DFT results

DFT (LDA) gives a parallel bilayer of GaS midway between AbbA BccB and AbbA CaaC stacking (under a vertical pressure of 2 GPa, sites lettered from the bottom, anions in capitals) (remark: not checked against measurements) an energy (enthalpy) relative to AbbA BccB stacking of 30.02 meV per unit cell and an interlayer distance between facing atomic planes of 2.874 angstrom.
DFT (LDA) gives a parallel bilayer of GaSe in AbbA AbbA stacking (under a vertical pressure of 4 GPa, sites lettered from the bottom, anions in capitals) (remark: not checked against measurements) an energy (enthalpy) relative to AbbA BccB stacking of 260.52 meV per unit cell and an interlayer distance between facing atomic planes of 3.349 angstrom.